* otherwise clean GaSb(110), reaction Cl* + H* → HCl(g) (recombinative desorption) at two top atoms that face each other across a trough (Ga-Cl and Sb-H), 1.58 nm² cell: transition-state theory on r2SCAN+rVV10 (remark: this method missed its lab check on barriers; the products lie above the transition state) log10 of the rate constant of crossing the barrier in s⁻¹ (400 °C) 9.3, log10 of the rate constant of crossing the barrier in s⁻¹ (550 °C) 9.9, log10 of the rate constant of crossing the barrier in s⁻¹ (700 °C) 10.4
* zinc-blende gallium phosphide, Mg_Ga-Si_Ga associate, charge 0, Cs symmetry, local vibrational mode: the highest of 4 found about its light atoms, mainly a stretch of P-Si: DFT (r2SCAN) isotope shift of the harmonic wavenumber (³⁰Si in place of ²⁸Si at the defect's Si) -9.1 cm-1
* interstitial oxygen near the interface between amorphous HfO2 and the underlying amorphous Al2O3, site 1.8 Å deep on the a-HfO2 side of interface 1, coordination 2 Al + 1 O for q = +2, 4 Al for q = -2, EF at the a-HfO2 VBM, chemical potential from molecular O2: hybrid DFT (HSE06) (remark: one site in one model; the defect moves or rebonds away from this site; not checked against measurements) formation energy (charge 0) 0.90 eV
* potassium adatom on free-standing single-layer 1T-SnSe2: rev-vdW-DF2 (remark: depends on the cell's size; not checked against measurements) formation energy when neutral (from bcc K) -2.07 eV